Computed values

trigonal dititanium carbide (R-3m, #166) by r2SCAN meta-GGA → lowest plasma frequency of any direction 2.98 eV, highest plasma frequency of any direction 4.08 eV, plasma frequency along a 4.08 eV, plasma frequency along b 4.08 eV, plasma frequency along c 2.98 eV, root-mean-square Fermi velocity 3.23 10⁵ m/s